DFT results

With HSE06, we obtain for Be_Si in silicon (charge -1, spin 1/2, about Cs symmetry, nucleus: Si with 4 Si at 2.36 to 2.37 Å, 2.36 Å from the atom with the most spin, mean of 2 alike) (remark: probably depends on the cell's size; the isotropic part lacks core polarization) a ²⁹Si Fermi contact term of -0.04 MHz and a ²⁹Si anisotropic HFCC A_aniso (A∥ = A_iso + 2A_aniso) of -3.04 MHz.

With r²SCAN on HSE06 geometries, we obtain for Pt_Si in 4H-silicon carbide (4H polytype, charge +1, spin 1/2, on the hexagonal site of Si, about Cs symmetry, nucleus: Si with 4 C at 1.87 to 1.88 Å, 3.14 Å from the atom with the most spin, mean of 2 alike) (remark: the isotropic part lacks core polarization) a ²⁹Si Fermi contact term of -16.8 MHz and a ²⁹Si anisotropic HFCC A_aniso (A∥ = A_iso + 2A_aniso) of -1.59 MHz.

With HSE06, we obtain for Hf on Si's site next to Mg on Si's site in alpha-quartz SiO2 (P3221) (charge -1, spin 1/2, about C1 symmetry, nucleus: Si with 4 O at 1.61 to 1.62 Å, 3.14 Å from the atom with the most spin) (remark: HSE06, which gave the structure, may spread the hole too far; the isotropic part lacks core polarization) a ²⁹Si Fermi contact term of 0.31 MHz and a ²⁹Si anisotropic HFCC A_aniso (A∥ = A_iso + 2A_aniso) of -0.43 MHz.

With PBEsol on HSE06 geometries, we obtain for Hg_Si in β-silicon nitride (charge +1, spin 3/2, about C1 symmetry, nucleus: Si with 4 N at 1.71 to 1.74 Å, 3.66 Å from the atom with the most spin) (remark: the ground state is unsure; the isotropic part lacks core polarization) a ²⁹Si Fermi contact term of 5.04 MHz and a ²⁹Si anisotropic HFCC A_aniso (A∥ = A_iso + 2A_aniso) of 0.05 MHz.